Simulation summary

Calculations on A15 Nb3Au (-1.2% biaxial strain in the (001) plane) with PBEsol yield a calculated band gap E_g of 0.0 eV. Measurements on unstrained Nb3Au (A15, Pm-3n) find a band gap of 0 eV (a metal, no gap).